amorphous phase of In-Ga-Zn-O with 2:1:1 cation stoichiometry, O atom (bonded to 2 In, 1 Ga and 1 Zn; 3.48 Å from the defect) at an O vacancy with one H 2.6 Å away (charge -1; as H on metal; the missing O was bonded to 3 In; the metals nearest to the vacant site are In at 1.7 Å, In at 1.8 Å, In at 2.3 Å, In at 3.1 Å and Ga at 3.4 Å) by HSE06 on r2SCAN geometries (remark: such values missed their lab check; a learned potential made the glass; it may ionize in a larger cell; metals trap two of the electrons, and in HSE06 such forms are almost never as stable as charge +1) → NQCC C_Q for ¹⁷O -2.62 MHz
amorphous Ga-Zn oxide (Ga:Zn = 5:1), O atom (bonded to 3 Ga; 2.63 Å from the defect) at interstitial H (charge -1; as H on metal; nearest metals Ga at 1.6 Å, Ga at 2.3 Å, Ga at 2.8 Å, Ga at 2.9 Å and Zn at 3.0 Å) by LAK on r2SCAN geometries (remark: such values missed their lab check; a learned potential made the glass; usually not the lowest form at this charge) → NQCC C_Q for ¹⁷O 4.19 MHz
Ga-Zn-O in the amorphous phase (Ga:Zn at. ratio 1:1), O atom (of a hydroxyl; neighbours Zn at 1.99 Å (which has 4 O), Zn at 2.01 Å (4 O), Zn at 2.18 Å (3 O); H at 0.992 Å; 0.99 Å from the defect) at interstitial H (charge -1; as a hydroxyl; nearest metals Zn at 2.3 Å, Zn at 2.5 Å, Zn at 2.6 Å, Zn at 2.6 Å and Ga at 2.8 Å) by r2SCAN (remark: such values missed their lab check; a learned potential made the glass; metals trap two of the electrons; the sign means little, as η is near 1) → NQCC C_Q for ¹⁷O 4.30 MHz, electric field gradient asymmetry parameter 0.94
amorphous In-Ga-Zn oxide (In:Ga:Zn = 1:2:1), O atom (bonded to 1 In, 1 Ga and 1 Zn at 1.79 to 2.14 Å), defect-free, quenched sample 6 by HSE06 on r2SCAN geometries (remark: such values missed their lab check; a learned potential made the glass) → NQCC C_Q for ¹⁷O 6.02 MHz